{"compound": "H-terminated Si(111) with 7.8 H per nm² replaced by F", "system": "one impact of a neutral 50 eV Ar atom, incident along the normal, on a line that passes 1.72 Å from F 1.6 Å above the top and 1.72 Å from Si at the top, slab at 0 K, depths below the host's highest atom, negative above it", "method": "r²SCAN molecular dynamics", "remark": "the slab is thin for this impact; one trajectory, not a mean", "depth of the impinging particle after 0.8 fs of simulation time [Å]": -4.33, "depth of the impinging particle after 5 fs of simulation time [Å]": -3.68, "depth of the impinging particle after 9.2 fs of simulation time [Å]": -3.03, "depth of the impinging particle after 13.4 fs of simulation time [Å]": -2.39, "depth of the impinging particle after 17.7 fs of simulation time [Å]": -1.75, "depth of the impinging particle after 22.1 fs of simulation time [Å]": -1.12}